DFT results

crystal; space group; functional; result
AgCu8; I4/mmm; r²SCAN; "ρ 9.39 g/cm³; formation energy ΔE_cp relative to the most competing phases 52 meV/atom; atomization energy per atom 3.73 eV atom⁻¹; N(E_F) 0.29 per eV per atom"
Cs2Rb5O2Br3; I4/mmm; r²SCAN; volume 36.4 Å3/atom